aluminum tungsten oxide (Al₂WO₆) in P4₂/mnm, temperature: 300, grain: 20, mass of: Al, mass: 114.8 / Boltzmann equation in the hybrid HSE06, with Al's mass set to 114.8 / mean lattice thermal conductivity in grains of 20 nm at 300 K by the Boltzmann equation in HSE06, with one element's mass changed 5.44 W/(m K)
magnesium zinc telluride (Mg₃ZnTe₄) in P4̄3m, temperature: 300, grain: 20, mass of: Zn, mass: 200.6 / Boltzmann equation in the hybrid HSE06, with Zn's mass set to 200.6 / mean lattice thermal conductivity in grains of 20 nm at 300 K by the Boltzmann equation in HSE06, with one element's mass changed 1.56 W/(m K)
Ti₃GeO₈ in P2/m, temperature: 300, grain: 20, mass of: Ge, mass: 47.9 / Boltzmann equation in the hybrid HSE06, with Ge's mass set to 47.9 / mean lattice thermal conductivity in grains of 20 nm at 300 K by the Boltzmann equation in HSE06, with one element's mass changed 3.88 W/(m K)
zinc titanium niobium oxide (ZnTiNb₂O₈) in C2/c, temperature: 300, grain: 20, mass of: Zn, mass: 24.3 / Boltzmann equation in the hybrid HSE06, with Zn's mass set to 24.3 / mean lattice thermal conductivity in grains of 20 nm at 300 K by the Boltzmann equation in HSE06, with one element's mass changed 2.40 W/(m K)